First-principles data

* MgCdZn2O4 in Amm2, (010) surface, 3.9 Å film: LDA calculated E_gap 0.00 eV
* RuPdGe2 (100) surface in P2_1, monoclinic, t_film = 4.8 Å: PBEsol electron affinity (EA) 4.64 eV